Within MACE-MPA-0 (machine-learned potential), InNiZr2Li [Cmmm] (ε_biax = -0.5% in the (001) plane) is found to have an energy difference ΔE with respect to the unstrained lattice of 0.177 meV/atom and an average in-plane stress (tensile positive) of -0.284 GPa.

CuPt-ordered In2AsSb (ε_biax = +1.6% in the (11-20) plane) was studied in DFT (LDA), where its energy difference ΔE with respect to the unstrained lattice equals 4.762 meV/atom and its average in-plane stress (tensile positive) equals 1.526 GPa.